Computed values

Compound & System & Functional & Remark & Result \\
\hline
bare α-Al2O3(0001) & I atom (bonded to Al of the surface) of reacted SiI4 (split into I3Si (on Al and O) and I (on Al)), coverage 0.73 per nm² & r2SCAN ΔSCF on r2SCAN+rVV10 geometries & its lab check passed, but had no case like this; other products may be lower & core-level I 3d5/2 binding energy (from the vacuum level of the adsorbate-free surface, calibrated to one measured line) 624.81 eV \\
adsorbate-free Cu(111) & I atom (bonded to 3 Cu of the surface; one of 2 alike) of reacted I2 (split into 2 × I (on Cu)), coverage 1.14 per nm² & RPBE ΔSCF on r2SCAN+rVV10 geometries & its lab check passed, but had no case like this; other products may be lower & core-level I 3d5/2 binding energy (from the Fermi level, calibrated to one measured line) 619.47 eV \\